With rev-vdW-DF2, we obtain for the reaction CCHCHC* + O* → CCHCC* + OH* on Rh(211) (remark: this method missed its lab check; the barrier may be too low, as DFT didn't follow the whole path) an activation barrier from the separately adsorbed reactants of 1.62 eV.

Calculations on the surface reaction CH3C(CH2)CH2* + O* ⟶ CH3C(CH)CH2* + OH* on the Mo(110) slab with rev-vdW-DF2 (remark: this method missed its lab check) yield an activation barrier from the separately adsorbed reactants of 1.37 eV.

With r2SCAN+rVV10//rev-vdW-DF2, we obtain for the surface reaction Ir(CH2CHCH2)3* + O* ⟶ Ir(CH2CHCH2)2(CH2CCH2)* + OH* on the Ir(111) slab (remark: the same calculation in rev-vdW-DF2 missed its lab check; a lower path, on which other bonds change too, may exist) an activation barrier from the separately adsorbed reactants of 1.21 eV.

Calculations on the step Ru(CH2CHCHCH2)* + O* ⟶ CH2CHCHCH2O* + Ru* on the Ru(10-15) slab with RPBE//rev-vdW-DF2 (remark: an earlier saddle may be higher) yield an activation barrier from the separately adsorbed reactants of 2.59 eV.

Calculations on the reaction HfI* + H* → Hf* + HI* on Si-terminated HfSi(210) (axes b < c < a) with r2SCAN+rVV10//rev-vdW-DF2 (remark: the same calculation in rev-vdW-DF2 missed its lab check; only an estimate, as no saddle converged) yield an activation barrier from the separately adsorbed reactants of 2.92 eV.

Calculations on the reaction NH* + O* → OH* + N* on Si-terminated ZrSi2(021) (axes c < a < b) with optB88-vdW//rev-vdW-DF2 (remark: the same calculation in rev-vdW-DF2 missed its lab check) yield an activation barrier from the separately adsorbed reactants of 1.28 eV.

Calculations on the reaction Mo(N(CH3)2)* + H* → Mo* + HN(CH3)2* on Mo/N-terminated β-Mo2N(001) with rev-vdW-DF2 (remark: this method missed its lab check; the saddle is only one stage's, and another may be higher; DFT didn't follow the whole path) yield an activation barrier from the separately adsorbed reactants of 1.29 eV.

Calculations on hydrogen abstraction from H2O* by acac*, yielding OH* and Hacac*, on Co(0001) (Hacac: acetylacetone (enol), acac: acetylacetonate) with r2SCAN+rVV10//rev-vdW-DF2 (remark: the same calculation in rev-vdW-DF2 missed its lab check) yield an activation barrier from the separately adsorbed reactants of 0.62 eV.

Calculations on the Langmuir–Hinshelwood reaction of H2O* with O* giving 2 OH* on N/Ti-terminated TiN(100) with rev-vdW-DF2 (remark: this method missed its lab check; a lower minimum lies just before the saddle; the top lies below the separated reactants or products) yield an activation barrier from the separately adsorbed reactants of -0.60 eV.

Calculations on the reaction Mo(Cp)* + H* → Mo* + CpH* on Si-terminated hexagonal MoSi2(10-11) with RPBE//rev-vdW-DF2 (remark: only an estimate, as no saddle converged) yield an activation barrier from the separately adsorbed reactants of 2.96 eV.

Calculations on Ta(CH3O)2N(a) + H(a) → Ta(CH3O)N(a) + CH3OH(a) on an ε-TaN(10-11) slab terminated by N atoms with r2SCAN+rVV10//rev-vdW-DF2 (remark: the same calculation in rev-vdW-DF2 missed its lab check; the saddle is only one stage's, and another may be higher; DFT didn't follow the whole path) yield an activation barrier from the separately adsorbed reactants of 2.63 eV.

Calculations on the surface reaction Si2H6_ads + Br_ads → SiH3SiH2_ads + HBr_ads on Si-terminated C54-TiSi2(111) with r2SCAN+rVV10//rev-vdW-DF2 (remark: the same calculation in rev-vdW-DF2 missed its lab check) yield an activation barrier from the separately adsorbed reactants of 1.09 eV.